Calculated properties

## Ba2LaVO6 (I4/m)
PET-OMat-S (machine-learned potential) results
c44: 16.65 GPa
Voigt-Reuss-Hill Poisson ratio ν_VRH: 0.365
aggregate compressional wave velocity V_P: 5.362 km/s
speed of sound (shear waves, polycrystal): 2.475 km/s
elastic-constant Debye temperature T_D: 332.1 K

## Al3PAsSb (Cm)
PET-OMat-S+D3(BJ) (machine-learned potential) results
minimum optical phonon frequency ω_min at the Γ point (imaginary modes negative): 50.29 cm-1

## ZnC2Se2 (Pc), at 8 GPa
GGA-PBEsol results
a-axis lattice constant: 4.849 Å
b-axis lattice constant: 4.338 Å
c-axis length: 6.678 Å
density ρ: 6.025 g/cm3
mean nearest-neighbour distance: 1.795 Å
shortest Se–neighbor distance in the first coordination shell: 1.900 Å

## WO3 (Pbca), -1% uniaxial strain along [001]
GGA-PBE results
remark: doubtful
m_h* (harmonic average over directions): 1.744 mₑ